Calculated properties

Pca2_1 Hf0.5Zr0.5O2:(Y,Ga) with 3.12% Y and 3.12% Ga on the cation sublattice and 1.56% charge-compensating V_O on the O sublattice, at zero stress, single quasirandom Hf15Zr15YGaO63 supercell without domain walls, tensor axes: 1 long axis, 3 along P (P = 0 in fluorite) by r²SCAN+rVV10 (remark: not checked against measurements) => elastic constant C11 358 GPa, elastic constant C22 396 GPa, elastic constant C33 392 GPa, elastic constant C23 133 GPa, elastic constant C13 112 GPa, elastic constant C12 149 GPa
wurtzite AlN with 4.17% Ca and 4.17% Si on the cation sublattice, fully relaxed, single Al44Ca2Si2N48 SQS, single domain by HSE06 (remark: not checked against measurements) => elastic constant C11 382 GPa, elastic constant C12 138 GPa, elastic constant C13 112 GPa, elastic constant C33 360 GPa, elastic constant C44 115 GPa
wurtzite AlN with 12.5% Li and 12.5% P on the cation sublattice, fully relaxed, single Al36Li6P6N48 SQS, single domain by r²SCAN (remark: not checked against measurements) => elastic constant C11 325 GPa, elastic constant C12 110 GPa, elastic constant C13 97 GPa, elastic constant C33 270 GPa, elastic constant C44 101 GPa
wurtzite GaN with Zn on 25% of the cation sites and Zr on 25% of the cation sites, stress-free, one quasi-random Ga24Zn12Zr12N48 cell, single domain by r²SCAN (remark: not checked against measurements) => elastic constant C11 261 GPa, elastic constant C12 132 GPa, elastic constant C13 117 GPa, elastic constant C33 204 GPa, elastic constant C44 70 GPa
wurtzite AlN with 8.33% Mg and 8.33% Si on the cation sublattice, (0001) film, -1% biaxial strain, one Al40Mg4Si4N48 SQS, single-domain by PBEsol (remark: not checked against measurements) => elastic constant C11 380 GPa, elastic constant C12 146 GPa, elastic constant C13 107 GPa, elastic constant C33 361 GPa, elastic constant C44 102 GPa
O-substituted wurtzite AlN (anion-site fraction 6.25%) with compensating cation vacancies (cation-site fraction 2.08%), relaxed lattice, Al47N45O3 simulation cell, single ferroelectric domain by HSE06 (remark: not checked against measurements) => elastic constant C11 389 GPa, elastic constant C12 135 GPa, elastic constant C13 107 GPa, elastic constant C33 361 GPa, elastic constant C44 118 GPa
polar orthorhombic ZrO2 with Si substituting for 6.25% of the cations, at zero stress, single quasirandom Zr30Si2O64 supercell without domain walls, tensor axes: 1 long axis, 3 along P (P = 0 in fluorite) by PBEsol (remark: not checked against measurements) => elastic constant C11 294 GPa, elastic constant C22 351 GPa, elastic constant C33 361 GPa, elastic constant C23 125 GPa, elastic constant C13 97 GPa, elastic constant C12 115 GPa
ferroelectric orthorhombic (Pca2_1) Hf0.5Zr0.5O2 with 1.56% uncompensated oxygen vacancies (per O site), biaxially strained (+2%) (111) film, one Hf16Zr16O63 special quasi-random supercell, monodomain state, direction 1 the long axis and direction 3 the polar axis, with P measured from fluorite by PBEsol (remark: not checked against measurements) => elastic constant C11 310 GPa, elastic constant C22 362 GPa, elastic constant C33 351 GPa, elastic constant C23 111 GPa, elastic constant C13 86 GPa, elastic constant C12 113 GPa
Zr-doped polar orthorhombic (Pca2_1) HfO2 with Zr on 25% of cation sites, the dopants filling adjacent cation planes normal to the polar phase's c axis in turn, cell and ions relaxed to zero stress, Hf24Zr8O64 cell, single-domain state, 1 along the long axis, 3 along P measured from the fluorite phase by LDA (remark: not checked against measurements) => elastic constant C11 426 GPa, elastic constant C22 414 GPa, elastic constant C33 396 GPa, elastic constant C23 139 GPa, elastic constant C13 134 GPa, elastic constant C12 172 GPa
w-Al0.75Sc0.25N:In with In at 16.7% of cation sites, fully relaxed, single Al28Sc12In8N48 SQS, single domain by PBEsol (remark: not checked against measurements) => elastic constant C11 282 GPa, elastic constant C12 135 GPa, elastic constant C13 120 GPa, elastic constant C33 228 GPa, elastic constant C44 82 GPa
wurtzite GaN with 4.17% Li and 8.33% Ti on the cation sublattice, fully relaxed, single Ga42Ti4Li2N48 SQS, single domain by LDA (remark: not checked against measurements) => elastic constant C11 330 GPa, elastic constant C12 133 GPa, elastic constant C13 106 GPa, elastic constant C33 357 GPa, elastic constant C44 86 GPa
w-AlN:Lu with Lu at 33.3% of cation sites, fully relaxed, single Al32Lu16N48 SQS, single domain by HSE06 (remark: not checked against measurements) => elastic constant C11 281 GPa, elastic constant C12 136 GPa, elastic constant C13 126 GPa, elastic constant C33 225 GPa, elastic constant C44 89 GPa